DFT results

compound	symmetry	theory	result
Sr2Au6InGa intermetallic	#12	r²SCAN	abs(C_Q) for In 147 MHz; highest NQR transition frequency for In 22.8 MHz; gallium electric field gradient (V_zz) 4.85 ×10²¹ V/m²; asymmetry parameter η of the Ga EFG tensor 0.78; abs(C_Q) for Ga 20.0 MHz; highest NQR transition frequency for Ga 11.0 MHz
Rh2Al8Si	C2/m	r²SCAN	real permittivity ε′ at 633 nm 9.4; imaginary part of the dielectric function at 633 nm 35
Br7CsSb2	#2	r2SCAN+rVV10 shifted to the HSE06 gap	zero-frequency electronic refractive index 2.17; ε_inf 4.71; 589 nm refractive index 2.31; long-wavelength birefringence 0.055; refractive-index anisotropy at 589 nm 0.074; V-number 11
sodium nickel oxide (Na2Ni7O14)	#2	r2SCAN+U	mean atomic volume 11.6 Å^3/atom
NpNi2Ge2	I4/mmm	r²SCAN	density of states at the Fermi level 0.73 per eV per atom
C44H22F4N4	#2	r2SCAN+rVV10	2p orbital population per C atom (occupied states) 2.7; normalized first moment of the occupied C 2p projected density of states about the VBM -5.08 eV; 1s orbital population per H atom (occupied states) 0.7; normalized first moment of the occupied H 1s projected density of states about the VBM -5.52 eV; 2p orbital population per N atom (occupied states) 3.4; normalized first moment of the occupied N 2p projected density of states about the VBM -3.76 eV
Na2SrThO4	P2/m	r2SCAN shifted to the HSE06 gap	n(589 nm) at 35° from the a axis 1.77; refractive index n_b at 589 nm 1.86; n(589 nm) at 15° from c 1.88
La4Rh3Pd	Pmm2	r²SCAN	G 18.4 GPa; Young's modulus of elasticity 51.2 GPa; Poisson coefficient 0.39; density ρ 8.38 g cm⁻³; bulk modulus under hydrostatic loading 78.4 GPa; elastic anisotropy index Aᵁ 1.1
V2Pd3Pt4 intermetallic	#12	r²SCAN	magnetic moment per atom 0.00 μB per atom
ClLuMoO4	#2	HSE06	theoretical energy band gap 4.11 eV
H5NO7Se2V	#11	r2SCAN+U	m_e* along a 1.8 m₀; electron effective mass perpendicular to the ab plane 33 m₀
potassium thallium neptunium fluoride (K2TlNpF8)	#119	HSE06	theoretical minimum direct energy gap 1.93 eV
barium chromium zirconium oxide (Ba3CrZr2O9)	#12	r2SCAN+U	G 104 GPa; Young's modulus of elasticity 258 GPa; Poisson coefficient 0.24; density ρ 6.33 g cm⁻³; bulk modulus under hydrostatic loading 165 GPa; elastic anisotropy index Aᵁ 0.01
lanthanum uranium selenide (La2USe5)	#62	r2SCAN+rVV10	convex hull distance ΔE_hull 0.0 meV per atom; cohesive energy 5.59 eV atom⁻¹; density ρ 7.18 g cm⁻³; formation energy with SOC -2.097 eV atom⁻¹
lithium mercury aluminum sulfide (LiHg2AlS4)	#82	r²SCAN	E(VB) − E(VB−1) 0.00 eV
strontium actinium hydride (SrAc2H8)	#71	r2SCAN shifted to the HSE06 gap	real part of the refractive index for E ∥ a at 589 nm 2.38; refractive index n_b at 589 nm 2.34; refractive index n_c at 589 nm 2.33
As2OYb4	#139	r²SCAN	average QTAIM charge of Yb 1.37 e; average QTAIM charge of As -2.00 e; average QTAIM charge of O -1.48 e
Na2BiInS4	P2/m	r2SCAN shifted to the HSE06 gap + SOC	theoretical offset of the absorption onset above the band gap 0.51 eV; direct absorption onset at α = 10 μm⁻¹ 2.69 eV; α at 589 nm (direct transitions only) 0.00 per μm; ideal PCE at 0.5 μm absorber thickness (direct transitions only) 11.0 %
yttrium indium selenide (Y2InSe)	#63	r2SCAN+rVV10	mean ε2 over 800–2500 nm (interband only, no Drude term) 25
BaCa2MgCu intermetallic	#123	r²SCAN	spontaneous magnetization 0.037 T; DOS spin polarization at E_F -28 %
PtAuZn2 intermetallic	#139	r²SCAN	width of the hyperbolic region 0.00 eV; mean ε2 over 800–2500 nm (interband only, no Drude term) 18
cesium potassium lithium hydride (CsK2LiH4)	#63	r²SCAN	mean atomic volume 21.6 Å^3/atom
Ba3Au2Al4 intermetallic	#12	r²SCAN	volume-normalized absorption cross section of a small nanosphere in water (400–700 nm) 23 μm²/μm³; volume-normalized absorption cross section of a small nanosphere in water (700–1350 nm) 7.1 μm²/μm³
rubidium potassium osmium fluoride (RbKOsF6)	#149	r²SCAN	magnetic moment per atom 0.22 μB per atom